First-principles data

interstitial H in amorphous InGaZnO4 of low density (4.75 g/cm³) (168-atom sample no. 5) was studied in HISS (remark: a learned potential made the glass; not checked against measurements), where its energy below the CB edge at which the formation energies of the most stable +1 site and the most stable -1 site cross (hydride only for charge -1) equals -0.13 eV and its energy of the conduction band minimum relative to the (+1/-1) transition level, between each charge state's most favourable site equals -0.07 eV.